DFT-r2SCAN predicts that MoNbO8Ti2 (C222) (biaxial ε∥ = -4.5%, (001) plane) has a longest Nb–neighbour distance in the first coordination sphere of 2.003 Å and a lattice strain Δd/d0 of the (001) planes of 5.270 %. DFT-r2SCAN predicts that B6Nb5 (Cmmm) (biaxial ε∥ = -0.5%, (001) plane) has a longest Nb–neighbour distance in the first coordination sphere of 2.565 Å and a lattice strain Δd/d0 of the (001) planes of 0.331 %. DFT-r2SCAN predicts that AlCu3Nb (Cmcm) (ε_[001] = +1.5%, uniaxial) has a longest Nb–neighbour distance in the first coordination sphere of 3.179 Å and a mean lateral strain ε_lat of -0.615 %. DFT-r2SCAN predicts that As3Bi3Nb4Ta2 (Cm) (biaxial ε∥ = -1.5%, (100) plane) has a longest Nb–neighbour distance in the first coordination sphere of 2.876 Å and a lattice strain Δd/d0 of the (100) planes of 1.664 %. DFT-r2SCAN gives Cu4NbTi4W3 (P-1) a longest Nb–neighbour distance in the first coordination sphere of 3.181 Å. DFT-r2SCAN predicts that Nb3Ni4Ru5 (Pmmm) (biaxial ε∥ = -1%, (100) plane) has a longest Nb–neighbour distance in the first coordination sphere of 2.698 Å and a lattice strain Δd/d0 of the (100) planes of 1.028 %. DFT-r2SCAN predicts that Nb9Ta2 (C2/m) (ε_[001] = +4.5%, uniaxial) has a longest Nb–neighbour distance in the first coordination sphere of 2.988 Å and a mean lateral strain ε_lat of -1.887 %. r²SCAN+D3(BJ) gives I5Nb (P-1) a longest Nb–neighbour distance in the first coordination sphere of 2.950 Å. DFT-r2SCAN predicts that TaNb3W2Mo6 (Immm) (at 9 GPa) has a longest Nb–neighbour distance in the first coordination sphere of 2.763 Å and a ΔV/V0 of -3.314 %. DFT-HSE06 gives KNbO3 (Amm2) (at 2.5 GPa) a longest Nb–neighbour distance in the first coordination sphere of 2.160 Å and a ΔV/V0 of -2.049 %. DFT-r2SCAN gives Zr3Nb3Ir2 (Pmm2) a longest Nb–neighbour distance in the first coordination sphere of 3.231 Å. r²SCAN+rVV10 predicts that MoNbTe4 (Amm2) (ε_[100] = +0.8%, uniaxial) has a longest Nb–neighbour distance in the first coordination sphere of 2.796 Å and a mean lateral strain ε_lat of -0.268 %.